Computed values

| compound | system | functional | remark | result |
|---|---|---|---|---|
| Ru(0001)-(2×2) with 0.25 ML of O in hcp sites | C atom (bonded to 2 H, O and C; one of 4 alike) of intact adsorbed Si(OEt)4, coverage 0.99 per nm² | r2SCAN ΔSCF on r2SCAN+rVV10 geometries | not checked against measurements | initial-state part of the C 1s shift (relative to C bonded to 2 H, O and C in gaseous Si(OEt)4, after adding the adsorbate-free surface's work function) 1.67 eV |
| bare TiN(100) | C atom (in C5H9O2; bonded to 4 C) of reacted tBuCOOH (split into C5H9O2 (on Ti) and H (on Ti)), coverage 0.86 per nm² | r2SCAN ΔSCF on r2SCAN+rVV10 geometries | not checked against measurements; other products may be lower | initial-state part of the C 1s shift (relative to C bonded to 4 C in gaseous tBuCOOH, after adding the adsorbate-free surface's work function) -0.93 eV |